Calculated properties

formula; symmetry; case; method; result
rock-salt lanthanum monoselenide; -; -; r²SCAN; phonon energy at which the cumulative resistivity at 77 K reaches 50% of its total 9.9 meV
monoclinic Ge2 Sb1 Se3; P2_1/m; at 600 K; r2SCAN+rVV10; "median heat-carrier MFP 7.5 nm; median group velocity of heat-carrying phonons 1.7 km s⁻¹; median relaxation time τ of the heat carriers 3.7 ps"